Cu$_{2}$InF$_{6}$ [Pnnm, orthorhombic] by DFT-r2SCAN -> calculated min. direct gap 0.14 eV
Na$_{5}$TbMo$_{4}$O$_{16}$ [I4$_{1}$/a, tetragonal] by DFT-HSE06 -> high-frequency relative permittivity 3.02, index of refraction 1.74, birefringence 0.015, optical reflectivity at photon energies below E$_{g}$ 0.073, electronic polarizability α$_{e}$ 35.3 Å³ per formula unit
SrCa$_{3}$Hf$_{4}$O$_{12}$ [Pm, monoclinic] by DFT-HSE06 -> high-frequency relative permittivity 3.86, index of refraction 1.97, birefringence 0.013, optical reflectivity at photon energies below E$_{g}$ 0.106, electronic polarizability α$_{e}$ 30.2 Å³ per formula unit
HgCdS$_{2}$ [I$\bar{4}$2d, tetragonal] by r²SCAN and r²SCAN+rVV10 -> high-frequency relative permittivity 7.30, ionic contribution to the dielectric constant 6.97, index of refraction 2.70, birefringence 0.011, optical reflectivity at photon energies below E$_{g}$ 0.211, electronic polarizability α$_{e}$ 16.4 Å³ per formula unit